Computed values

Crystal; Case; Method; Remark; Average length of the bonds to calcium [Å]; Shortest Ca bond length [Å]; Effective coordination number (ECN) of calcium; Largest deviation of Ca from its ideal lattice site [Å]; Average length of the bonds to titanium [Å]; Shortest Ti bond length [Å]
perovskite CaTiO3; (111) film at +2% biaxial strain, space group Pc; r²SCAN+rVV10; not checked against measurements; 2.481; 2.322; 7.7; 0.27; 1.959; 1.888